Calculated properties

When the BiLuO3/La0.5Bi0.5In0.5Y0.5O3 interface, coherently strained to (001)-oriented La0.5Bi0.5In0.5Y0.5O3 is calculated with a dielectric-dependent hybrid + spin-orbit coupling (remark: this method failed a lab check: barrier for electrons), the electron barrier from the first layer into the second is 0.360 eV.
We ran HSE06 + spin-orbit coupling on the Si/SiGe (25% Ge) interface, coherently strained to (110)-oriented Si and found that its electron barrier from the first layer into the second is 0.0602 eV, its hole barrier from the first layer into the second is -0.276 eV, its calculated first layer's gap is 1.12 eV and its calculated second layer's gap is 0.907 eV. In experiments on the interface of Si with Si0.75Ge0.25, the conduction band offset is 20 meV, or 0.02 eV (Si0.75Ge0.25's edge is the higher, film, SiGe compressively strained on unstrained Si, type II, heavily doped, uncertainty at least 60 meV, X-ray photoelectron spectroscopy). In experiments on the interface of Si0.75Ge0.25 with Si, the valence band offset is 0.13 eV (Si0.75Ge0.25's edge is the higher).
We ran a dielectric-dependent hybrid + spin-orbit coupling on the β-(In0.25Ga0.75)2O3/β-Al0.25In0.5Ga1.25O3 interface, coherently strained to (−201)-oriented β-(In0.25Ga0.75)2O3 and found that its electron barrier from the first layer into the second is 0.143 eV, its calculated first layer's gap is 4.42 eV and its calculated second layer's gap is 4.51 eV.
We ran HSE06 + spin-orbit coupling on GaAs/AlAs on GaAs0.4375P0.5625(001) and found that its electron barrier from the first layer into the second is -0.252 eV, its hole barrier from the first layer into the second is 0.614 eV, its calculated first layer's gap is 1.42 eV and its calculated second layer's gap is 1.78 eV. As measured, the interface of AlAs with GaAs has a valence band offset of 0.55 eV (GaAs's edge is the higher, approximate, (001) superlattice, photoluminescence). As measured, the interface of GaAs with AlAs has a conduction band offset of 0.29 eV (AlAs's edge is the higher, 300 K).